| compound | symmetry | system | method | remark | Sb 3d binding energy shift with respect to the pristine bulk [eV] |
|---|---|---|---|---|---|
| zinc-blende GaSb | F-43m | interstitial H, charge +1, atom: Sb with 1 H at 1.76 Å and 3 Ga at 2.67 Å, 1.8 Å from the defect | PBEsol ΔSCF on r2SCAN geometries | such values missed their lab check, which had only other elements; one k-point can split like atoms by about 0.3 eV; less sure, as charge may have moved towards the hole | 0.69 |